Calculated properties

Within PET-OMAD-S (machine-learned potential), Mo substituting for Sc (site 3 of 3) in Sc5S6 (C2/m) (1 in 15) is found to have a substitution energy of 4.00 eV.
Within GGA-PBEsol, RbKMnF$_6$ (rubidium potassium manganese fluoride) (F-43m, no. 216) is found to have a largest spin moment on one atom of 2.488 μB.
Within r²SCAN, Sn substituting for Ti (7-fold site) in Ti3B4 (C2/m) (1 in 15) is found to have a density of states within about 0.4 eV of the Fermi level of 0.312 states/eV per atom.
Neutral N at an interstitial site ($\mathrm{N_{i}}$) in CoAl$_5$ intermetallic (P3m1, no. 156) (supercell size: 48 atoms) was studied in GGA-PBEsol, where its density of states within about 0.4 eV of the Fermi level equals 0.486 states/eV per atom, its spin polarisation near the Fermi level equals -11.51 %, its net spin moment of the cell equals 3.513 μB and its largest spin moment on one atom equals 0.546 μB.
Within GGA-PBEsol, the (110) surface of Y4Au5In (P4/mmm) (7.5 Å film) is found to have a surface energy of 0.99 J/m2.
A Li atom occupying a Zn lattice site ($\mathrm{Li_{Zn}}$) in LaZnSi (lanthanum zinc silicide) (P6$_3$/mmc, no. 194) (1-in-12 replacement) was studied in HSE, where its substitution energy equals 0.53 eV.
Pt$_4$AuZn$_{10}$ intermetallic (C2/m, no. 12) was studied in SG4, where its density of states within about 0.4 eV of the Fermi level equals 0.319 states/eV per atom.
Within HSE, Hf$_2$W$_{10}$Mo$_9$C$_{21}$ (hafnium tungsten molybdenum carbide) (P-62m, no. 189) (widely separated impurity pair) is found to have a density of states within about 0.4 eV of the Fermi level of 0.242 states/eV per atom.
Within SevenNet-l3i5 (machine-learned potential), Co5CuAl6 (Cmmm) is found to have a formation energy of -0.57 eV/atom.
Y$_8$C$_3$NSe$_4$ (R-3m, no. 166) was studied in GGA-PBEsol, where its density of states within about 0.4 eV of the Fermi level equals 0.163 states/eV per atom, its shear modulus (Hill average) equals 74.82 GPa, its Young's modulus (Hill average) equals 182.6 GPa, its elastic constant C11 equals 204.5 GPa, its elastic constant C12 equals 59.18 GPa and its elastic constant C13 equals 62.94 GPa.
A neutral Y vacancy in YBiO2F2 (P-4m2) (24-atom cell, from the pure elements) was studied in vdW-DF2 (remark: doubtful: it includes the strain energy of another functional's geometry), where its formation energy equals 11.44 eV.
Within HSE, a Sn atom occupying a Ga lattice site ($\mathrm{Sn_{Ga}}$) (site 2 of 2) in D022 HfGa$_3$ (1-in-27 replacement) is found to have a density of states within about 0.4 eV of the Fermi level of 0.213 states/eV per atom.
The (0001) surface of Ir$_2$Pt intermetallic (P-3m1, no. 164) (t$_{film}$ = 13.4 Å) was studied in r²SCAN, where its surface energy equals 2.82 J/m2.
KNaSrCaBr6 (R3) was studied in DFT-LDA, where its formation energy equals -2.17 eV/atom.
A Cu atom occupying an Au lattice site ($\mathrm{Cu_{Au}}$) (site 4 of 5) in MgAu$_{14}$Al intermetallic (P4/mmm, no. 123) (1-in-28 replacement) was studied in GAM, where its density of states within about 0.4 eV of the Fermi level equals 0.319 states/eV per atom.
Neutral antisite Ge on the N sublattice ($\mathrm{Ge_{N}}$) (site 2 of 2) in Zr$_8$Ge$_2$C$_3$N$_3$ (P-3m1, no. 164) (48-site supercell, all Δμ = 0 relative to the elemental phases) was studied in GGA-PBEsol, where its formation energy equals 4.73 eV.